Calculated properties

| Crystal | Space group | System | Method | Remark | Result |
|---|---|---|---|---|---|
| hexagonal La2Cu2GeSn | P-6m2 | As substitutional on Ge (AsGe), 1 of 4 replaced | TM | - | average DOS within approximately ±0.4 eV of the Fermi level 0.605 states/eV per atom |
| LiWF6 | Fm-3m | Mg substituting for Li, 1 in 4 | BEEF-vdW | doubtful: the average over energy may be far from the value at the Fermi level itself, and can even change the other way | average DOS within approximately ±0.4 eV of the Fermi level 0.962 states/eV per atom |
| cubic PdAl2 | Fm-3m | Co substitutional on Pd (CoPd), 1 of 8 replaced | PBEsol | - | average DOS within approximately ±0.4 eV of the Fermi level 0.424 states/eV per atom |
| In7GeN6As2 | Pmm2 | far pair | HSE03 | - | average DOS within approximately ±0.4 eV of the Fermi level 0.103 states/eV per atom |
| orthorhombic Hf2MoPtSi2 | Pmn2_1 | Zr substitutional on Hf (ZrHf) (9-fold site), 1 of 8 replaced | optB88-vdW | - | average DOS within approximately ±0.4 eV of the Fermi level 0.554 states/eV per atom |
| tetragonal Mg2PdAu4Zn | P4/mmm | Ga substitutional on Au (GaAu), 1 of 16 replaced | r²SCAN+rVV10+SOC | doubtful | average DOS within approximately ±0.4 eV of the Fermi level 0.281 states/eV per atom |
| trigonal InAl2P2Sb | P3m1 | - | SCAN | doubtful: the average over energy may be far from the value at the Fermi level itself, and can even change the other way | average DOS within approximately ±0.4 eV of the Fermi level 0.119 states/eV per atom |
| cubic CaCo4Cu3O12 | Im-3 | Ti substitutional on Co (TiCo), 1 of 8 replaced | PBEsol | - | average DOS within approximately ±0.4 eV of the Fermi level 0.603 states/eV per atom; spin polarization near the Fermi level -9.96 %; net spin magnetization integrated over the cell 1.351 μB; largest local spin magnetic moment μ_spin 0.314 μB |
| Ti5MnIr6 | Immm | neutral Mn-on-Ir antisite (13-fold site), 24-atom cell | r2SCAN | - | average DOS within approximately ±0.4 eV of the Fermi level 0.597 states/eV per atom; spin polarization near the Fermi level -22.98 %; net spin magnetization integrated over the cell 6.374 μB; largest local spin magnetic moment μ_spin 3.393 μB |
| rhombohedral Ti8Pb3SiN4 | R-3m | - | HISS | - | average DOS within approximately ±0.4 eV of the Fermi level 0.443 states/eV per atom; ΔE_mix vs. R-3m Ti2PbN and R-3m Ti2SiN 39.32 meV/atom |
| cubic GdAuCu4 | F-43m | - | HSE06 | - | average DOS within approximately ±0.4 eV of the Fermi level 0.358 states/eV per atom; spin polarization near the Fermi level -12.89 %; largest local spin magnetic moment μ_spin 7.108 μB |
| orthorhombic Ti3Ir | Immm | neutral Ir vacancy (VIr), 36-atom supercell | PBEsol | - | average DOS within approximately ±0.4 eV of the Fermi level 1.064 states/eV per atom |
| triclinic Hf4TaSSe9 | P1 | neutral Se vacancy (VSe) (site 5 of 9), 30-atom supercell | rVV10 | - | average DOS within approximately ±0.4 eV of the Fermi level 0.291 states/eV per atom |
| monoclinic CaCo5Zn7 | C2 | neutral Zn vacancy (VZn) (next to 1 Ca, 6 Co and 7 Zn), 26-atom supercell | PBEsol | - | average DOS within approximately ±0.4 eV of the Fermi level 0.752 states/eV per atom; spin polarization near the Fermi level -44.30 %; net spin magnetization integrated over the cell 10.87 μB; largest local spin magnetic moment μ_spin 1.443 μB |
| tetragonal CaLaAg4Si4 | P4/mmm | As substitutional on Si (AsSi) (site 1 of 2), 1 of 16 replaced | HSE06 | - | average DOS within approximately ±0.4 eV of the Fermi level 0.220 states/eV per atom |
| tetragonal Sc2HfPt9 | P4/mmm | neutral Sc vacancy (VSc), 24-atom supercell | LDA | - | average DOS within approximately ±0.4 eV of the Fermi level 0.705 states/eV per atom |